DFT results

monoclinic HfO2 (P21/c), Sn on Hf's site next to Zr on Hf's site by HSE06 (remark: shallow levels aren't counted) => upper limit of the stable charge-state range 0 e, most negative thermodynamically stable charge state -2 e
dysprosium rhodium boride DyRh₃B₂ (P6/mmm, hexagonal), (101̄0)-oriented surface, outermost layer B, subsurface 2 Rh by r²SCAN => work function 5.27 eV
EuC2 (I4/mmm), (101) surface, ending in half a plane of C over half a plane of C and Eu by r²SCAN => local magnetic moment of the topmost Eu atoms 6.54 Bohr magnetons
Ba2SrTeO6 (C2/m), (001) surface, ending in half a plane of Sr over O by r²SCAN => unoccupied surface-state position below the conduction band edge 1.72 eV, isotropic part of the surface stress tensor (positive for tension) 1.0 N/m
Eu$_{3}$InO (Pm$\bar{3}$m, No. 221), dilute Al solute by r²SCAN+rVV10 (remark: it replaces In; with a chemical potential of -1.59 eV for the replaced atom) => dissolution energy from the elemental solute -0.78 eV
tin sesquiselenide (Sn$_{2}$Se$_{3}$) (Pnma, No. 62), (001) facet, outermost layer Se, subsurface Sn, from the bulk band edges by HSE06 => EA 4.68 eV
Pr3NbO4Cl6 (P63/m), (10-10) surface, ending in Cl over Cl, from the bulk band edges by HSE06 (remark: 4f levels left out) => EA 4.82 eV
Nb$_{9}$Ni$_{4}$Ge(101) surface (I4/mcm, No. 140), outermost layer half a layer of Nb, subsurface Ni, Nb, Nb, NbGe, Nb, Nb, Ni, 2 Nb, 2 Ni, 2 Nb, Ni, Nb, Nb, NbGe, Nb, Nb, Ni, 2 Nb and 2 Ni by r²SCAN => work function 3.92 eV